Simulation summary

When an O atom (bonded to 3 In; 2.96 Å from the defect) at an O vacancy (charge 0; the missing O was bonded to 4 In; nearest metals In at 1.9 Å, In at 2.1 Å, In at 2.3 Å, In at 3.0 Å and Ga at 3.2 Å) in amorphous indium-gallium oxide (3:1 In:Ga) is calculated with HSE06 on r2SCAN geometries (remark: such values missed their lab check; a learned potential made the glass; it may ionize in a larger cell), the NQCC C_Q for ¹⁷O is 5.19 MHz. When Ru_Co in CoSi2(111) (Si-terminated, site depth 0.7 Å) is calculated with BEEF-vdW on rescaled rev-vdW-DF2 geometries (remark: the same calculation in rev-vdW-DF2 missed its lab check on pure metals; the thin clean slab is slightly more stable with its upper planes slid; reference state: a whole plane shifted sideways, so it may depend on the slab's size), the segregation energy E_seg with respect to the same type of site at a depth of 3.8 Å (negative if this site is favoured) is -0.33 eV.